First-principles data

Q: What does DFT (LDA) give for CdCl₆CsIn (P312)?
A: The min. optical phonon freq. at Γ (imag. as negative) is 25.06 1/cm.

Task: estimate the PET-MAD-S 1.6 (machine-learned potential) result for Al₅As₃B₃P₅ (R3m).
Answer: min. optical phonon freq. at Γ (imag. as negative) 48.83 1/cm

Task: estimate the DFT-r2SCAN result for Cr₂Rh₅Ru₅ (P4̄m2).
Answer: mean atomic volume 13.3 Å3/atom

Q: What does PET-OMat-S (machine-learned potential) give for AlCu₂Mo (P4/mmm)?
A: The G_Hill is 73.05 GPa, the VRH Young's modulus is 190.8 GPa, the C11 is 240.5 GPa, the C12 is 121.6 GPa, the C13 is 144.1 GPa and the C33 is 183.8 GPa.

Task: estimate the DFT-HSE06 result for Al₂BGa₂P₅ (R3m) (R3m-type order, 0% pairs of dissimilar atoms).
Answer: E − E(R3m order, 43% unlike pairs) 0.541 meV per atom

Q: What does DFT (LDA) give for PtRhScSn (I4̄m2) (remark: doubtful: it includes the strain energy of another functional's geometry)?
A: The ΔHf is -0.89 eV atom⁻¹.

Task: estimate the DFT-PBEsol result for Ag₅Ni₃ (P2/m) (remark: without LO-TO splitting).
Answer: highest phonon wavenumber at q = 0 (without LO–TO splitting) 253 1/cm

Task: estimate the DFT-HSE06 result for Al₂As₅BGa₂ (P1) (P1-type order, 63% pairs of dissimilar atoms).
Answer: density 4.623 g/cm3, average nearest-neighbor distance ⟨dNN⟩ 2.308 Å, lattice parameter a 6.718 Å, unit cell dimension b 7.732 Å and c-axis length 8.770 Å